A neutral N vacancy (site 1 of 4) in TaNb7N4 (P3m1) (48-atom cell) was studied in GGA-PBEsol, where its mean density of states in a window of roughly ±0.4 eV centred on EF equals 0.485 states/eV per atom.
Within r2SCAN+rVV10, CrIr6Ti (P4/mmm, No. 123) is found to have a mean density of states in a window of roughly ±0.4 eV centred on EF of 0.741 states/eV per atom, a spin polarization ratio near the Fermi energy of 26.89 % and a maximum site-projected spin moment of 2.179 μ_B.
Within r²SCAN, C substituting for N in Ti3Ga2N (P4132) (1 in 4) is found to have a mean density of states in a window of roughly ±0.4 eV centred on EF of 0.729 states/eV per atom.
La8SSb2Se5 (Fmmm, No. 69) (close pair) was studied in optPBE-vdW, where its mean density of states in a window of roughly ±0.4 eV centred on EF equals 0.632 states/eV per atom.
Within r²SCAN, neutral W on the vanadium site in Si6V2W (C222, No. 21) (36-atom cell) is found to have a mean density of states in a window of roughly ±0.4 eV centred on EF of 0.359 states/eV per atom.
Within r²SCAN, a neutral Ti vacancy (site 2 of 4) in Ti4V2C3N3 (P4mm) (48-atom cell) is found to have a mean density of states in a window of roughly ±0.4 eV centred on EF of 0.395 states/eV per atom.
MgNZr2 (R3m, No. 160) was studied in MGGAC, where its mean density of states in a window of roughly ±0.4 eV centred on EF equals 0.518 states/eV per atom.
Within HSE12, neutral Mo on the Zn site in MoPd6Zn (P4/mmm, No. 123) (32-atom cell) is found to have a mean density of states in a window of roughly ±0.4 eV centred on EF of 0.431 states/eV per atom.
Within HSE06+D3(BJ), ordered MoSe1.5Te0.5 (Pm, No. 6) (remark: doubtful: the average over energy may be far from the value at the Fermi level itself, and can even change the other way) is found to have a mean density of states in a window of roughly ±0.4 eV centred on EF of 0.125 states/eV per atom.
A neutral Ba vacancy in BaAgGa3 (I4mm) (25-atom cell) was studied in r2SCAN+D4+SOC, where its mean density of states in a window of roughly ±0.4 eV centred on EF equals 0.416 states/eV per atom.
A neutral Te vacancy (site 2 of 2) in AsSi2Te3Y6 (P-1, No. 2) (36-atom cell) was studied in r²SCAN, where its mean density of states in a window of roughly ±0.4 eV centred on EF equals 0.295 states/eV per atom.
A neutral Sr vacancy in Sr2YRh4Sb3 (P-4m2) (30-atom cell) was studied in MS-PBEl (remark: doubtful: the average over energy may be far from the value at the Fermi level itself, and can even change the other way), where its mean density of states in a window of roughly ±0.4 eV centred on EF equals 0.643 states/eV per atom.
AlIrW6 (Pm-3, No. 200) was studied in rMGGAC, where its mean density of states in a window of roughly ±0.4 eV centred on EF equals 0.712 states/eV per atom.
In2Se4SnY (P2/m, No. 10) was studied in WC, where its mean density of states in a window of roughly ±0.4 eV centred on EF equals 0.331 states/eV per atom.
HT-GePtTi (Pnma, No. 62) was studied in DFT-LDA, where its mean density of states in a window of roughly ±0.4 eV centred on EF equals 0.493 states/eV per atom.
Within GGA-PBEsol, Te substituting for Se in TiSe (P-6m2) (1 in 18) is found to have a mean density of states in a window of roughly ±0.4 eV centred on EF of 0.370 states/eV per atom.